First-principles data

Calculations on CH2CH2OH adsorbed on Ru(0001) precovered with 2.9 PF3 per nm² (1.02 nm² cell) with rev-vdW-DF2 yield an adsorbate O–H bond length of 0.98 Å.